Calculated properties

the cleavage of the Zr–O bond of the zirconium silicate cluster model Zr(OSiH₃)₂(OH)-OSiH₃ by OH⁻ in water (3 further explicit waters, etchant at 1 mol/L, hydrolysis) was studied in ωB97M-V/SMD//B3LYP-D4 (remark: this method missed its lab check; the vibrations don't confirm a saddle; includes the metal's uptake of water; the metal may hold too few waters; forms with a further bridge, which can be much lower, were left out), where its ΔE_elec(TS, Zr–O cleavage) vs. separated reactants equals -106.1 kJ mol⁻¹. Within rev-vdW-DF2, the HfSSe-on-HfSe₂ bilayer, AbC CbA stacked, with the HfSSe layer ordered Se-Hf-S upward (sites lettered from the bottom, anions in capitals, strained to a common lattice) (remark: not checked against measurements) is found to have an electrostatic potential difference (vacuum above minus vacuum below) of 50.4 mV. the gas-phase abstraction Nb((CH3)3CN)(N(CH3)2)3 + OH → Nb((CH3)3CN)(CH3NCH2)(N(CH3)2)2 + H2O was studied in ωB97X-D3(BJ), where its Hirshfeld atomic charge of niobium in product 1 equals 0.78 e, its d(O–H) of the new bond in the second product equals 0.96 angstrom, its Mayer's bond order for the new oxygen-hydrogen bond in the second-listed product equals 1.00 and its q(O) (Hirshfeld, second product) equals -0.33 e. Within TASK, interstitial H near the interface of amorphous Al2O3 on SnO(001) (0.2 Å into the SnO from interface 1, bonded to 1 O at charge +1, bonded to 1 Sn at charge -1) (remark: one site in one model; one charge is only metastable; the same calculation in HSE06 missed its lab check) is found to have a trap energy ET − EV for the +1/0 transition, with respect to the SnO valence band of 1.30 eV and a trap energy ET − EV for the 0/-1 transition, with respect to the SnO valence band of -0.74 eV. The band of the C-C stretch of CH bonded to two C and Hf (the higher in wavenumber of 2 such; 4 modes per cell) at the reacting site after the step O-H* + HfCp2Me2 → O-Hf(C5H5)2Me* + CH4 on α-cristobalite SiO₂(101) slab bearing 4.9 single silanols (≡Si-OH) per square nanometer of surface (1.6 nm² cell) was studied in rev-vdW-DF2 (remark: the product may have lower forms), where its mean internuclear distance r of the bonds taking part in the stretch equals 1.420 angstrom. An interstitial silver atom (Agᵢ) in sapphire (Al₂O₃) (charge 0, spin 1/2, about C3 symmetry, nucleus: O with 4 Al at 1.86 to 1.99 Å, 3.39 Å from the atom with the most spin, mean of 3 alike) was studied in HSE06 (remark: this charge is never the stable one), where its isotropic part of the ¹⁷O hyperfine tensor equals -7.22 MHz, its anisotropic ¹⁷O hyperfine coupling constant b (A∥ = a + 2b) equals -0.61 MHz, its CQ(¹⁷O) equals 2.43 MHz, its quadrupolar asymmetry parameter ηQ equals 0.42, its Voronoi atomic spin population ρ equals 0.006 electrons and its s-projected spin magnetization within the atom's PAW sphere equals 0.001 electrons. the protolysis WOF₄ + (CH₃)₃CNH₂ → WO((CH₃)₃CNH)F₃ + HF (gas phase) was studied in r²SCAN-D4//ωB97X-D3(BJ) (remark: the same calculation in ωB97M-V missed its lab check on activation energies; the saddle lies below the separated products), where its activation enthalpy ΔH‡ at 298 K for the singlet pathway from isolated reactants equals 24.7 kJ mol⁻¹. A surface Al atom (bonded to 3 N, and to F of the adsorbate; 0.2 Å above the adsorbate-free surface's top heavy atom) beside reacted MoF6 (split into F4Mo (on Al and N) and 2 × F (on Al)) on bare AlN(10-10) (coverage 1.08 per nm²) was studied in r²SCAN ΔSCF on r²SCAN+rVV10 geometries (remark: its lab check passed, but had no case like this; its calibration, in a metal, may not carry over; other products may be lower), where its BE(Al 2p3/2) relative to E_vac of the surface prior to adsorption (single-line experimental calibration) equals 77.34 eV. Within transition-state theory on r²SCAN+rVV10, the etch step (*Si)2(*SiH)Si(NH2) + HF(g) + H2O(g) → (*Si)2SiF(NH2) + *SiH2 + H2O(g) (HF breaking the Si-Si dimer bond, with H2O as the proton's relay) on Si(100)-(2×1), with one NH2 and one H on each dimer, and every NH2 on the same side of the row (1.18 nm² cell) (remark: this method missed its lab check on barriers) is found to have a decadic logarithm of the barrier-crossing rate constant in s⁻¹ from the adsorbed state at 25 °C of -20.1 and a decadic logarithm of the barrier-crossing rate constant in s⁻¹ from the adsorbed state at 250 °C of -5.9. Si-terminated NiSi₂(111) with subsurface interstitial B (2.0 B atoms/nm², most stable site up to 2.58 Å deep) was studied in BEEF-vdW on rescaled rev-vdW-DF2 geometries (remark: the same calculation in rev-vdW-DF2 missed its lab check on pure metals; a host atom moved far off its site; metastable, as a structure with a displaced host atom lies lower), where its E_abs(B) vs. BH₃(g) − 3/2 H₂(g) (exothermic if < 0) equals 1.40 eV and its energy relative to adsorbed B equals 0.42 eV. a single Ag adatom on bare RuO2(110) was studied in rev-vdW-DF2 (remark: the same calculation in r2SCAN+rVV10 missed its lab check on barriers; a lower route may have been missed), where its minimum activation energy for surface diffusion by hopping equals 0.232 eV. A Si atom (bonded to 3 O at 1.58 to 1.62 Å and 1 Cl at 2.01 Å; bonded to the added Cl; 4.2 Å into the amorphous SiO2 from the interface) at a Si dangling bond (backed by three O) with added Cl (charge 0; 4.6 Å into the amorphous SiO2 from the interface) in a stack of SiO₂/Si(110) interface was studied in HSE06 ΔSCF (remark: atoms' shifts narrowly missed their lab check; one small model of the interface; the frozen core made Si's shifts 12% too large in test molecules; includes this model's interface dipole), where its Si 2p binding energy shift with respect to the average in the interior of defect-free silicon equals 3.65 eV. Within HSE06, cation-codoped polar orthorhombic HfO₂ containing Sc (6.25% of cation sites) and Mo (3.12% of cation sites) (stress-free, one quasi-random Hf29Sc2MoO64 cell) (remark: not checked against measurements) is found to have an arithmetic mean of the Voigt and Reuss bulk moduli of 195 GPa and a polycrystalline shear modulus in the Hill approximation of 111 GPa. the gas-phase dissociation ScH(OiPr)2⁺ (rearranged) → ScH(OiPr)⁺ + OiPr was studied in ωB97M-V//ωB97X-D3(BJ) (remark: not checked against measurements), where its reaction energy for dissociation at 0 K equals 3.72 eV. Within r²SCAN+rVV10 on rescaled r²SCAN geometries, an interstitial nitrogen atom (Nᵢ) in tantalum aluminum carbide (Ta₂AlC) [No. 194] (under 1 bar of N2, if no compound forms) (remark: not checked against measurements; beyond the dilute limit, so only a formal value) is found to have a base-10 logarithm of the solid solubility of nitrogen at 100 °C in atoms per matrix atom of 18.2, a base-10 logarithm of the solid solubility of nitrogen at 400 °C in atoms per matrix atom of 7.7 and a base-10 logarithm of the solid solubility of nitrogen at 800 °C in atoms per matrix atom of 3.0. Within r²SCAN+rVV10 with HSE06 band edges, an erbium substitutional on indium in ordered In0.75Al0.25As [P-43m, cubic] (ordered phase of the alloy, optimal growth conditions for incorporation, chemical potentials of -2.84 eV (Er) and 0 eV (In) relative to their elemental references) (remark: the guest's 4f shell is frozen; not checked against measurements) is found to have an E_f(q = 0, EF = E_VBM) of 1.68 eV and a defect formation energy with EF halfway between the VBM and CBM of 1.68 eV. Within PBE0-D3(BJ)/SMD//B3LYP-D4 with no outer waters, the aqueous conversion of [Bi(SO4)(OH)(H2O)5] (distorted pentagonal bipyramidal, singlet, ligand bound by 1 sulfuryl O) to [Bi(SO4)(OH)(H2O)3] (octahedral, singlet, ligand bound by 2 sulfuryl O) (balanced by liquid water; ligand, in any protonation state: sulfate) (remark: not checked against measurements) is found to have a standard Gibbs free energy change at 25 °C of -5.2 kJ mol⁻¹. Bi solute atom in the Σ9 (114)/[11̄0] symmetric tilt GB of face-centred cubic Cu (one solute atom per 1.08 nm²) was studied in PBEsol (remark: only its sign in r2SCAN was checked against measurements), where its Rice-Wang change in cleavage work per impurity atom (negative when embrittling), impurity left in place on cleavage equals -1.27 eV. layered hexagonal (held flat) GaN with Zn on 16.7% of the cation sites and Zr on 16.7% of the cation sites (clamped to the wurtzite phase's (0001) plane at -2% biaxial strain, one quasi-random Ga32Zn8Zr8N48 cell) was studied in r²SCAN+rVV10 (remark: the same calculation in HSE06 missed its lab check), where its theoretical VBM–CBM gap (counting any defect levels) equals 1.83 eV. Within r2SCAN, the 11 O atoms (those within 4 Å of the defect) at interstitial H (charge -1; as H on metal; nearest metals Ga at 1.6 Å, Zn at 1.8 Å, Ga at 2.9 Å, Ga at 3.2 Å and Zn at 3.2 Å) in amorphous gallium zinc oxide with an atomic Ga:Zn ratio of 2:1 (remark: not checked against measurements; a learned potential made the glass; usually not the lowest form at this charge; without the cell's charged background, about 0.2 eV higher per unit of positive charge) is found to have an average defect-induced change in the initial-state O 1s binding energy of the same atoms of -0.23 eV. A lithium-for-yttrium substitution (Li_Y) in Al₅O₁₂Y₃ garnet was studied in HSE06, where its zero-phonon transition energy for electron capture by the q = -1 defect equals 4.72 eV, its structural relaxation energy after a defect of charge -1 captures an electron equals 1.26 eV, its average phonon energy for electron capture in charge state -1 equals 68 meV, its S (Huang–Rhys, lower bound) for e⁻ capture at q = -1 equals 18.4, its classical barrier for nonradiative electron capture in the -1 charge state equals 2.38 eV and its vertical emission energy for radiative electron capture by the -1 state equals 3.46 eV. Al(CH₃)Cl₂* on Rh(100) was studied in RPBE//rev-vdW-DF2 (remark: the same calculation in rev-vdW-DF2 missed its lab check on binding energies; some starts fell apart, so it may be short-lived), where its Gibbs adsorption energy within the harmonic approximation at 200 °C and 10 Pa equals 0.23 eV, its Gibbs adsorption energy within the harmonic approximation at 300 °C and 10 Pa equals 0.49 eV and its Gibbs adsorption energy within the harmonic approximation at 400 °C and 10 Pa equals 0.75 eV. Within r²SCAN+rVV10, gallium and lanthanum co-doped zinc blende AlN, 16.7 at.% Ga and 16.7 at.% La on the cation sublattice (stress-free, one quasi-random Al32Ga8La8N48 cell) (remark: not checked against measurements) is found to have an a-axis length of 4.574 angstrom. Within rev-vdW-DF2, MoO2I adsorbed on Mo(111) (remark: a pose with a barely broken bond is lower; some starts fell apart, so it may be short-lived) is found to have a ΔZPE of adsorption of 0.03 eV, a q_Bader(ads) of -1.76 e, a work function change upon adsorption at one adsorbate per 1.2 nm² of 0.27 eV and a highest harmonic vibrational frequency of the adsorbate of 541 cm^-1. Within RPBE at r²SCAN's lattice, a defect pair of a nitrogen-for-oxygen substitution and a nitrogen-for-oxygen substitution (N_O–N_O) in monoclinic O₂Zr [No. 14] (charge +2, at a 3-fold site of O, C1 symmetry) (remark: the ground state's spin is unsure) is found to have a bond length r(N–N) in the defect center of 1.266 angstrom. The V_N–P complex in tantalum nitride (TaN) [No. 189] (P next to 5 Ta and 2 N, including the vacancy's formation, P taken from PH3 with release of H2, removed N referred to the pure element) was studied in r²SCAN+rVV10 on rescaled r²SCAN geometries (remark: not checked against measurements), where its solution energy without ZPE correction equals 4.39 eV and its solution energy including r2SCAN zero-point energy equals 4.24 eV. Within RPBE//rev-vdW-DF2, the reaction Pt(CH3)3(Cp)* → Pt(cyclo[CCHCHCHCH])(CH3)3* + H* on Si-terminated PtSi(011) (axes b < a < c) precovered with 2.5 H per nm² (1.58 nm² cell) (remark: the reactant is unbound in this method, so this means little) is found to have an activation energy (Ea) relative to the adsorbed reactant state of 0.88 eV. Within ωB97X-D3(BJ), the gas-phase protolysis Ta(NH2)2I3 + NH3 → Ta(NH2)3I2 + HI is found to have an entropy of activation at 298 K with respect to the free reactants (singlet channel, 1 bar standard state) of -152.8 J/(mol K) and a ZPE contribution to ΔH‡ relative to the separated reactants on the singlet surface of -9.4 kJ mol⁻¹. Within HSE06, N vacancy near the amorphous Al₂O₃/amorphous Si₃N₄ interface (1.8 Å into the amorphous Si3N4 from interface 2, at a site bonded to 3 Si) (remark: one site in one model; this method missed its lab check) is found to have a thermodynamic transition level ε(0/-1) relative to the valence band maximum of amorphous Al₂O₃ of 5.06 eV and an energy from the 0/-1 transition level up to the amorphous Al₂O₃ CBM of 0.38 eV. Within r²SCAN molecular dynamics, a lattice Se atom given an initial recoil energy in tungsten selenide (WSe₂) (2H polytype, bonded to 3 W, 150-atom cell at 0 K, at r2SCAN+rVV10's lattice, kicked along [-1 0.04 0.96 0.42], 4° from pointing at a bonded neighbour, on a line that passes 0.2 Å from the W atom 2.5 Å ahead) (remark: not checked against measurements; from the kinematics of one head-on collision with a free atom) is found to have a threshold H ion energy for any lasting displacement damage of 687 eV, a threshold He ion energy for any lasting displacement damage of 186 eV, a threshold B ion energy for any lasting displacement damage of 80.7 eV, a threshold F ion energy for any lasting displacement damage of 54.7 eV, a threshold Ar ion energy for any lasting displacement damage of 38.3 eV and a threshold As ion energy for any lasting displacement damage of 34.2 eV. The reaction PH2* → PH* + H* (decomposition of an adsorbed fragment; the group's H moves to a surface C atom that is bonded to its site) at the two atoms of one dimer (C-PH2 and bare C) on otherwise H-covered diamond(001)-2×1 (1.01 nm² cell) was studied in r²SCAN+rVV10, where its H-C bond length of the newly formed bond in the product equals 1.09 angstrom. solid Ti(C16H29Si)(C7H7) (C16H29Si has SMILES Cc1c(C(C)C)c(C(C)C)c(C)[c-]1[Si](C)(C)C, C7H7 has SMILES C1=CC=C[CH-]C=C1) (molecular crystal, space group Cmce, 4 formula units per primitive cell, hypothetical packing copied from the Zr analogue) was studied in r²SCAN-D4//rev-vdW-DF2 (remark: the same calculation in rev-vdW-DF2 missed its lab check on differences between like compounds), where its sublimation energy at 0 K without ZPE equals 115.6 kJ mol⁻¹, its sublimation enthalpy at 298 K from the static energy with a −2RT correction equals 110.6 kJ mol⁻¹ and its change in D4 dispersion energy on sublimation (static, gas minus crystal) equals 85.4 kJ mol⁻¹.